compound & symmetry & case & method & remark & result \\
\hline
gas-phase reaction MgCl(OEt) → MgCl + OEt & - & - & a collision-limit estimate on PBE0-D3(BJ) & not checked against measurements & log10 of an upper bound on the high-pressure rate constant in s⁻¹ (200 °C) -21.6; log10 of an upper bound on the high-pressure rate constant in s⁻¹ (300 °C) -14.6; log10 of an upper bound on the high-pressure rate constant in s⁻¹ (400 °C) -9.7 \\
second intermediate in the aqueous cleavage of the Si-O bond of SiF3-OB(OH)3⁻ (a cluster model of borosilicate glass) by OH⁻ & - & 3 further explicit waters, etchant at 1 mol/L, associative path; at this point: adduct & B3LYP-D4/C-PCM & continuum solvation is poor at so high a charge & Si-O distance (bond to the leaving group) 1.719 Å \\
rutile O$_2$Ti & P4$_2$/mnm & H$_{i}$–V$_{Ti}$ pair, q = -3 & r2SCAN & - & Bader charge of Ti (mean over 2 atoms 3.1 Å from the defect's centre) 2.31 e; Bader charge of Ti (one atom 3.2 Å from the defect's centre) 2.31 e; Bader charge of O (one atom 3.3 Å from the defect's centre) -1.18 e; Bader charge of O (one atom 3.4 Å from the defect's centre) -1.18 e; Bader charge of Ti (one atom 3.4 Å from the defect's centre) 2.30 e; Bader charge of Ti (one atom 3.6 Å from the defect's centre) 2.30 e \\
Si & - & point defect Nb$_{Si}$, defect density 1e20 cm-3, -1 charge state, 2 unpaired spins, electron-phonon scattering not included & PBEsol (partly with r²SCAN force constants) + T-matrix and Boltzmann transport & the same calculation in r2SCAN missed its lab check on dopants that give free carriers; leaves out scattering by the defect's spin or reorientation; from a small supercell, whose images affect the defect strongly & mean phonon-defect scattering rate from the force-constant change alone (1 THz) 0.36 ns⁻¹; mean phonon-defect scattering rate from the force-constant change alone (1.5 THz) 2.1 ns⁻¹; mean phonon-defect scattering rate from the force-constant change alone (2 THz) 9.0 ns⁻¹; mean phonon-defect scattering rate from the force-constant change alone (3 THz) 240 ns⁻¹; mean phonon-defect scattering rate from the force-constant change alone (4 THz) 150 ns⁻¹; mean phonon-defect scattering rate from the force-constant change alone (6 THz) 110 ns⁻¹ \\
the gas-phase reaction cyclo[CH(SiCl3)CHCHCHCH] → Cp + SiCl3 & - & - & PBE0-D3(BJ) & not checked against measurements & reaction enthalpy at 298 K 302.2 kJ/mol; reaction entropy at 298 K and 1 bar 194 J/(mol K) \\
a-In–Ga–Zn–O with cation ratio In:Ga:Zn = 1:3:2 & - & Zn atom (neighbours O at 1.94, 2.02, 2.05 and 2.13 Å; nearest metal Ga at 2.95 Å; 1.86 Å from the defect) at an O vacancy (charge +1; the missing O was bonded to 2 Ga and 1 Zn; nearest metals Ga at 1.6 Å, Zn at 1.9 Å, Ga at 2.5 Å, Ga at 3.0 Å and In at 3.5 Å) & HSE06 on r²SCAN geometries & not checked against measurements; a learned potential made the glass; it may ionize in a larger cell; the isotropic part lacks core polarization; this form is never the stable one in HSE06 & isotropic ⁶⁷Zn hyperfine coupling 53.1 MHz; principal ⁶⁷Zn hyperfine value (smallest in size) 50.1 MHz; principal ⁶⁷Zn hyperfine value (middle in size) 51.1 MHz; principal ⁶⁷Zn hyperfine value (largest in size) 58.0 MHz \\
pristine RuAl (110) facet & - & surface Al atom (bonded to 6 Ru and 4 Al, and to Cl and Mo of the adsorbate; 0.2 Å below the adsorbate-free surface's top heavy atom) beside intact adsorbed MoO2Cl2, surface concentration Γ = 1.00 nm⁻² & r²SCAN+rVV10 & partly dissociated, with a bond stretched by over 18%; at best metastable, as a reacted form is lower & shortest bond length Al-Ru 2.41 Å; longest bond length Al-Ru 2.67 Å; shortest bond length Al-Al 2.83 Å; longest bond length Al-Al 3.00 Å; bond length Al-Cl (to the adsorbate) 2.46 Å; bond length Al-Mo (to the adsorbate) 2.94 Å \\
Td-IrNbTe$_4$ & - & relaxed using the r2SCAN functional, a the shortest axis and c the longest & HSE06 + Boltzmann transport with a constant mean free path & not checked against measurements; without dispersion, so weakly bound layers or chains may lie too far apart; its Fermi surface is small, so slight doping could change this greatly; this method found a gap on its coarse mesh, which may be false & transverse orbital magnetoresistance Δρ/ρ (averaged over three axes, with field times mean free path at 100 T nm) 7.7 %; transverse orbital magnetoresistance Δρ/ρ (averaged over three axes, with field times mean free path at 1000 T nm) 180 %; longitudinal orbital magnetoresistance Δρ/ρ (averaged over three axes, with field times mean free path at 100 T nm) 3.2 %; longitudinal orbital magnetoresistance Δρ/ρ (averaged over three axes, with field times mean free path at 1000 T nm) 16 % \\
GaN & - & point defect Cd$_{Ga}$ & HSE06 & may be too deep; not checked against measurements & zero phonon line (electron capture at charge 0) 2.71 eV; relaxation energy (electron capture at charge 0) 0.37 eV; mean phonon energy (electron capture at charge 0) 61 meV; lower bound on the Huang Rhys factor (electron capture at charge 0) 6.0; classical barrier to nonradiative capture (electron capture at charge 0) 3.74 eV; emission peak if radiative (electron capture at charge 0) 2.34 eV \\
reaction Si(CF$_3$)F⁺(g) → Si(CF$_3$)(g) + F⁺(g) & - & - & ωB97M-V//ωB97X-D3(BJ) & not checked against measurements & dissociation energy at 0 K 14.06 eV \\
the reaction cyclo[CH(SiH2)CHCHCHCH]* → cyclo[CH(SiH)CHCHCHCH]* + H* on Si-terminated hexagonal MoSi2(10-11) & - & - & rev-vdW-DF2 & not checked against measurements & reaction energy (each species adsorbed separately) -0.46 eV \\
dissociation step *SiI$_2$CH$_2$CHCH$_2$ → *CH$_2$CHCH$_2$ + *SiI$_2$ on the (111) facet of NiSi terminated by both Ni and Si & - & - & RPBE//rev-vdW-DF2 & no saddle was found on the path & energy of the proposed path's top above the adsorbed reactant 1.39 eV \\
gaseous SiH2Me2 & - & name: dimethylsilane & ωB97M-V without VV10//ωB97X-D3(BJ) & - & dipole moment 0.77 D \\
monoclinic GaInO$_4$Zn & P2/m & H$_{i}$–V$_{Zn}$ pair, ordered-cation model, ground-state structure for each q & HSE06 & not checked against measurements & relaxation volume (charge -1, Fermi level at the valence band top) -2.9 Å³; relaxation volume (charge -1, Fermi level at the conduction band bottom) -6.6 Å³; slope of the formation energy with tensile biaxial strain in the (001) plane (charge -1, Fermi level at the valence band top) -115 meV/%; slope of the formation energy with tensile strain under uniaxial stress along [100] (charge -1, Fermi level at the valence band top) -34 meV/% \\
a-In–Ga–Zn–O with cation ratio In:Ga:Zn = 3:2:1 & - & O atom (bonded to 2 In and 1 Ga at 1.83 to 2.17 Å), pristine, quenched model 1 & r²SCAN with semicore states & such values missed their lab check; a learned potential made the glass & quadrupole coupling C_Q of ¹⁷O 4.99 MHz \\
Si DB with three O nearest neighbours near the Si(001)/SiO$_2$ interface (model #3) & - & 3.6 Å into the amorphous SiO2 from interface 2, total charge 0, reaction: Si-H + H′2 → Si-H′ + HH′ & r²SCAN+rVV10 & one path at one site in one model; the same calculation in HSE06 missed its lab check & forward barrier 2.35 eV; reverse barrier 2.62 eV; reaction energy (final less initial state) -0.27 eV \\